- an O vacancy near the interface of amorphous Al2O3 on monolayer WSe2, 3.8 Å into the amorphous Al2O3 from interface 2, at a site bonded to 3 Al: r²SCAN+rVV10 (remark: one site in one model; shallow levels aren't counted; a lower structure may be missing) lowest-energy charge state throughout the monolayer WSe₂ gap 2 e
- an O vacancy with 2 N in place of 2 O beside it near the interface of amorphous HfO2 on monolayer WSe2, 2.0 Å into the amorphous HfO2 from interface 1: r²SCAN+rVV10 (remark: one site in one model; shallow levels aren't counted; a nearby site is lower; a lower state of another sort isn't counted; the defect moves or rebonds away from this site; includes a wider rearrangement of the stack) lowest-energy charge state throughout the monolayer WSe₂ gap 0.00 e